Simulation summary

compound; case; functional; remark; result
bare (111) face of copper; "reaction C6H9* + H2 → BuCCH + H* at a full inhibitor layer of 1-hexyne (bound by BuCCH → C6H9* + ½ H2; 6.1 per nm²), 1.48 nm² cell, gas at 10 Pa"; transition-state theory on r2SCAN+rVV10; "this method missed its lab check on layers' densities and losses; a higher saddle may lie on the way; a lower path may exist"; "log10 of the backward rate constant (s⁻¹) at 250 °C -0.2; log10 of the probability of reaction per gas-surface collision at 250 °C -14.3"
amorphous SiO2 with 4.1 OH per nm²; "reaction O-[C3H9Si]* + ZrCp(NMe2)3 → O-Zr(C5H5)(NMe2)2* + [C3H9Si]NMe2 (ZrCp(NMe2)3 = (cyclopentadienyl)tris(dimethylamido)zirconium) at a full inhibitor layer of (dimethylamino)trimethylsilane (bound by SiMe3(NMe2) + H* → SiC3H9* + C2H7N; 2.8 per nm²), less one molecule per cell,, 1.45 nm² cell"; rev-vdW-DF2//r2SCAN+rVV10; "not checked against measurements; a spectator ligand has slipped on or left its metal; one patch of a glass that a learned potential made; the slab has a lower form"; reaction energy from the separated reactants to the adsorbed products 0.41 eV
amorphous HfO2 with 6.7 OH/nm²; "reaction O-H* + HfCl4 → O-HfCl3* + HCl at a full inhibitor layer of 1,2-ethanedithiol (bound by ethanedithiol + OH* → C2H5S2* + H2O; 3.3 per nm²), less one molecule per cell,, 1.19 nm² cell"; rev-vdW-DF2//r2SCAN+rVV10; "not checked against measurements; an unconfirmed saddle; one patch of a glass that a learned potential made"; "transition-state energy relative to the separated reactants -0.20 eV; activation energy from the adsorbed state 0.87 eV; increase in TS energy caused by the inhibitor, relative to the uninhibited surface, each at its best site 1.12 eV"
amorphous RuO2 film on Ru(0001) bearing 3.8 OH/nm² (model of the native oxide on Ru); tetrakis(dimethylamido)zirconium adsorbed, 1.57 nm² cell; r2SCAN+rVV10; "not checked against measurements; includes a change of the surface's moments; includes a rearrangement of the surface; one patch of a glass that a learned potential made"; ΔE_ads for the molecularly adsorbed state (negative = stable) -3.88 eV
amorphous TiO2 with 4.1 OH per nm², carrying the product of O-H* + Mo(MeCp)(CO)2(NO) → O-Mo(CO)2(NO)* + MeCpH; H2 adsorbed, 1.46 nm² cell, gas at 10 Pa; transition-state theory on rev-vdW-DF2//r2SCAN+rVV10; "not checked against measurements; one patch of a glass that a learned potential made; with estimated vibrations"; log10 θeq of the intact molecule at 250 °C, neglecting reactions -9.8
non-crystalline Ta2O5 (OH coverage 4.7 nm⁻²) carrying the O-Ru(dmpd)* fragment of O-H* + Ru(dmpd)2 → O-Ru(dmpd)* + Hdmpd; H2 adsorbed, 1.27 nm² cell; transition-state theory on rev-vdW-DF2//r2SCAN+rVV10; "not checked against measurements; one patch of a glass that a learned potential made; the precursor's own reaction is doubtful; the reference surface relaxed to a lower form; the slab has a lower form"; log10 of the rate coefficient for molecular desorption in s⁻¹ at 150 °C 12.6
amorphous WO3 slab with a surface OH density of 4.1 per nm², modeling the native oxide on tungsten; "reaction C5H13O2Si* + H* → C3H8 + C2H6O2Si* at a full inhibitor layer of trimethoxy(propyl)silane (bound by Si(nPr)(OMe)3 + H* → SiC5H13O2* + CH4O; 2.0 per nm²), 1.46 nm² cell"; r2SCAN+rVV10; one patch of a glass that a learned potential made; "partial charge of the reacting O atom at the transition state from Bader analysis -1.18 e; partial charge of the reacting H atom at the transition state from Bader analysis 0.38 e; partial charge of the reacting Si atom at the transition state from Bader analysis 3.24 e; partial charge of the reacting C atom at the transition state from Bader analysis -0.77 e"
bare (110) face of molybdenum; reaction AlCl3 → AlCl* + Cl* + Cl* (in which further bonds part too), 1.12 nm² cell, gas at 10 Pa; transition-state theory on optB88-vdW//r2SCAN+rVV10; "r2SCAN+rVV10 missed its lab check on sticking probabilities; other bonds change too; the saddle may be that of another motion; with estimated vibrations"; "log10 of the site-normalised net rate (s⁻¹) at 150 °C, parallel reactions not considered 4.3; log10 of the site-normalised net rate (s⁻¹) at 250 °C, parallel reactions not considered 4.3; log10 of the site-normalised net rate (s⁻¹) at 350 °C, parallel reactions not considered 4.3; log10 of the site-normalised net rate (s⁻¹) at 450 °C, parallel reactions not considered 4.2"
bare (0001) face of ruthenium; "reaction [C4H10O3P]H* + HfCl4 → [C4H10O3P]HfCl3* + HCl at a full inhibitor layer of butylphosphonic acid (bound by BuPO3H2 → PC4H10O3* + ½ H2; 5.7 per nm²), less one molecule per cell,, 1.57 nm² cell, gas at 10 Pa"; transition-state theory on rev-vdW-DF2//r2SCAN+rVV10; "not checked against measurements; the reference layer relaxed to a lower form; with estimated vibrations"; "Ea,des of the gaseous product at 250 °C (Arrhenius) 0.29 eV; lg(k_des/s⁻¹) for gaseous product desorption, T = 250 °C 12.8"
hydroxylated monoclinic ZrO2(-111), with 4.5 bridging OH per nm²; "reaction Si(nPr)(OMe)3 → Si(nPr)(OMe)2* + OMe* (with one of the surface's OH pulled off it and onto the Si; Si(nPr)(OMe)3 = trimethoxy(propyl)silane), 1.33 nm² cell, gas at 10 Pa"; transition-state theory on rev-vdW-DF2//r2SCAN+rVV10; "this method missed its lab check on sticking probabilities; a higher saddle may lie on the way; includes a rearrangement of the surface; the product can fall back, so it assumes a further step that takes 1 s; with estimated vibrations"; "log10 of the site-normalised net rate (s⁻¹) at 150 °C, parallel reactions not considered -4.0; log10 of the site-normalised net rate (s⁻¹) at 250 °C, parallel reactions not considered -5.9; log10 of the site-normalised net rate (s⁻¹) at 350 °C, parallel reactions not considered -8.1; log10 of the site-normalised net rate (s⁻¹) at 450 °C, parallel reactions not considered -9.7"
bare (0001) face of cobalt; "reaction [C4H9O3P]H* + MoO2Cl2 → [C4H9O3P]MoOCl2(OH)* at a full inhibitor layer of butylphosphonic acid (bound by BuPO3H2 → PC4H10O3* + ½ H2; 5.4 per nm²), 1.47 nm² cell"; r2SCAN+rVV10; not checked against measurements; reaction energy from the separated reactants to the adsorbed products 1.32 eV
Si0.5Ge0.5(100) with Si–Ge dimers each carrying OH on the Si and H on the Ge, the OH alternating sides along the row; "reaction Ge-H* + MoCl5 → Ge-MoCl4* + HCl at a full inhibitor layer of (dimethylamino)trimethylsilane (bound by SiMe3(NMe2) + H* → SiC3H9* + C2H7N; 3.3 per nm²), less one molecule per cell,, 1.22 nm² cell"; r2SCAN+rVV10; "not checked against measurements; one random arrangement of the alloy"; net reaction energy with reactants and products at infinite separation -0.12 eV